DFT results

LAK ΔSCF on r2SCAN geometries gives an In atom (with a share of the trapped electrons; neighbours O at 2.10, 2.15, 2.20 and 2.30 Å; nearest metal In at 2.84 Å; 2.21 Å from the defect) at an O vacancy holding one H (charge -1; as H on metal; the missing O was bonded to 1 In, 1 Ga and 1 Zn; nearest metals Zn at 1.9 Å, Ga at 1.9 Å, In at 2.2 Å, Ga at 3.2 Å and In at 3.7 Å) in amorphous multicomponent oxide with In, Ga and Zn cations in a mole ratio of 3:2:1 (remark: not checked against measurements; a learned potential made the glass; metals trap two of the electrons, and in HSE06 such forms are almost never as stable as charge +1; without the cell's charged background, about 0.2 eV higher per unit of positive charge) a XPS chemical shift ΔE_b of the In 3d level relative to its mean in the defect-free film of -0.41 eV.
HSE06 ΔSCF on r2SCAN geometries predicts that an O atom (neighbours Zn at 1.93 Å (which has 4 O), In at 2.16 Å (6 O), In at 2.21 Å (5 O), In at 2.23 Å (5 O); 2.73 Å from the defect) at an O vacancy holding one H (charge +1; as H on metal; the missing O was bonded to 2 In and 2 Zn; nearest metals Zn at 1.9 Å, In at 2.1 Å, Zn at 2.6 Å, In at 3.0 Å and In at 3.6 Å) in In-Zn-O in the amorphous phase (In:Zn at. ratio 1:1) (remark: not checked against measurements; a learned potential made the glass; without the cell's charged background, about 0.2 eV higher per unit of positive charge) has a XPS chemical shift ΔE_b of the O 1s level relative to its mean in the defect-free film of 0.39 eV.
r2SCAN ΔSCF on r2SCAN+rVV10 geometries predicts that a Cl atom (bonded to 3 Mo of the surface) of the adsorbed product of the step MoO2Cl2 → MoO2Cl* + Cl* on Mo(110) with one threefold-site O atom per two top-layer Mo atoms (2×1 periodicity) (0.89 nm⁻² coverage) (remark: its lab check passed, but had no case like this; the product may have lower forms) has a binding energy of the Cl 2p3/2 photoemission line (zero at the Fermi level, calibrated using one measured line) of 198.84 eV.
PBEsol predicts that a single P atom adsorbed on Ti(0001) (remark: not checked against measurements; the program warned about an electronic state) has a ΔE_ads from the free atom (negative = exothermic) of -6.092 eV.
r²SCAN gives diffusion of the interstitial H along the coincidence interface of C54 TiSi2(001) with Ta-terminated WC-type TaN(0001) (matched at 7:19 surface cells, rotated by 4.2°, TaN strained by -1.2% and -1.8%, with a the shortest axis and c the longest) (remark: this method missed its lab check; an idealized interface; the host has moments that may be an artifact; not relaxed in its magnetic state) an energy barrier to migration along [110] of 0.82 eV, a migration energy barrier for the in-plane direction perpendicular to [110] of 0.82 eV, a minimum migration barrier over directions, relative to the bulk value of 0.43 eV and a migration barrier in the easiest direction minus the bulk's, plus the segregation energy of -0.26 eV.
r2SCAN+rVV10 on rescaled rev-vdW-DF2 geometries predicts that Sc_Ru in the first atomic plane of stepped Ru(10-15) (remark: the same calculation in rev-vdW-DF2 missed its lab check on pure metals) has a substitution energy of Sc for Ru relative to bulk Sc and bulk Ru of -2.26 eV and an energy change on moving the impurity to this site from an equivalent site 3.9 Å below the surface of -1.69 eV.
HSE06 predicts that interstitial Ni in alpha-As2Te3 (space group C2/m) (remark: a lower state may be missing; a further charge may be stable; this method missed its lab check) has a q_max (stable charge states) of 1 e and a lowest charge state that is stable of 0.00 e.
optB88-vdW//rev-vdW-DF2 predicts that the reaction 3 WOF4(g) + 3 CO(g) → W(s) + 2 WF6(g) + 3 CO2(g) (remark: this method missed its lab check, putting depositions too far uphill) has a ΔE_rxn (electronic) of -1.22 eV, a free energy change of the reaction at 200 °C, 1 bar of each gas of 0.17 eV, a free energy change of the reaction at 300 °C, 1 bar of each gas of 0.42 eV and a free energy change of the reaction at 400 °C, 1 bar of each gas of 0.66 eV.
PBEsol on r2SCAN geometries predicts that an extra Ir atom in amorphous MgSiO3 (mean over cells' lowest sites) (remark: not checked against measurements; a learned potential made the glass) has a (+3/+2) CTL above the VBM of 1.20 eV, a (+2/0) CTL above the VBM of 1.41 eV and an acceptor ionization energy (0/−1) of 2.24 eV.
r2SCAN+rVV10 gives one Nb atom on free-standing monolayer 1T-PtSe2 with two Se vacancies, one in each face and as close as they can be (remark: this method missed its lab check; may not be converged; a lower state that displaces an atom of the sheet isn't counted) an E_ads at the most favorable site, referenced to the isolated atom, positive for binding of 6.97 eV and a most favourable site energy per Nb atom relative to bulk Nb of -0.21 eV.
PBEsol gives antipolar orthorhombic (Pbca) ZrO2 doped with 6.25 cat.% Ga, charge-compensated by oxygen vacancies on 1.56% of the O sites (in-plane lattice fixed to the polar phase's (111) plane at +2% biaxial strain, most stable orientation of this phase, one Zr30Ga2O63 special quasirandom structure) (remark: not checked against measurements) a calculated band gap (counting any defect levels) of 3.63 eV.
r2SCAN with HSE06 band edges gives phosphorus in an interstitial position (P_i) in B4C (space group #8) (remark: a lower state may be missing; a charge may not be stable; a further charge may be stable) a lowest charge state that is stable of -3 e.
r2SCAN+rVV10//rev-vdW-DF2 predicts that the dissociation of cyclo[CH(O)CH2CH2CHCHCH2CH2CH]* into COD* and O* on the Pt(111) surface (cod: 1,5-cyclooctadiene) (remark: not checked against measurements) has an energy of reaction with all species adsorbed separately of -0.37 eV.
LAK on r2SCAN geometries predicts that a Ga atom (bonded to 4 O; 3.76 Å from the defect) at an O vacancy with one H 2.6 Å away (charge -1; as H on metal; the missing O was bonded to 4 Zn; the metals nearest to the vacant site are Zn at 1.5 Å, Zn at 1.6 Å, Zn at 1.8 Å, Zn at 2.1 Å and Zn at 3.5 Å) in amorphous Ga-Zn oxide (Ga:Zn = 1:2) (remark: such values missed their lab check; a learned potential made the glass; metals trap two of the electrons, and in HSE06 such forms are almost never as stable as charge +1) has a gallium-71 quadrupolar coupling C_Q of 19.1 MHz.
HSE06 on r2SCAN geometries gives a Ga atom (bonded to 5 O; 3.49 Å from the defect) at an O vacancy holding one H (charge -1; as H on metal; the missing O was bonded to 3 Ga; nearest metals Ga at 1.2 Å, Ga at 1.8 Å, Ga at 2.8 Å, Ga at 2.9 Å and Zn at 3.5 Å) in Ga-Zn-O in the amorphous phase (Ga:Zn at. ratio 2:1) (remark: such values missed their lab check; a learned potential made the glass; metals trap two of the electrons) a gallium-71 quadrupolar coupling C_Q of 9.4 MHz.
ωB97M-V/SMD//B3LYP-D4 predicts that the second intermediate in the aqueous cleavage of the Si-N bond of Si(NH2)F2-NHSiH3 (a cluster model of silicon nitride) by HF with H3PO4 (3 further explicit waters, etchant at 1 mol/L, its parts already together, associative path; at this point: adduct) has a Wiberg bond order (WBO) of the silicon–nitrogen bond to the leaving group of 0.62, an IAO charge on the central Si atom of 1.88 e, a charge of the departing N atom in the intrinsic atomic orbital basis of -1.16 e and a Wiberg index of the Si–O bond just formed of 0.44.